formula; case; theory; remark; computed mean energy of the in-gap dopant band (VBM = 0) [eV]; computed energy of the in-gap impurity band bottom with respect to the valence band edge [eV]; computed in-gap impurity band top (VBM = 0) [eV]; filling factor of the impurity band within the energy gap [%]; fraction of the in-gap impurity band localized on O [%]; degree of localisation of the in-gap impurity band on the atoms neighbouring O [%]
crystalline GaAs (F-43m) containing 6.25 O_As impurities per hundred As sites (1.4×10²¹ cm⁻³); periodic array of neutral dopants, at the undoped r2SCAN lattice, no spin-orbit coupling; r²SCAN; "not checked against measurements; its carriers are neither clearly free nor bound"; 0.94; 0.00; 1.17; 50; 8; 35